According to r²SCAN, Gd₂SiO₄Te [Pbcm, orthorhombic] has a modulus of rigidity (G) of 57.6 GPa, a Young's modulus of 149 GPa, a Poisson's ratio of 0.29, a ρ of 7.29 g/cc, a B of 118 GPa and a universal anisotropy index (5G_V/GR + KV/KR − 6) of 0.07.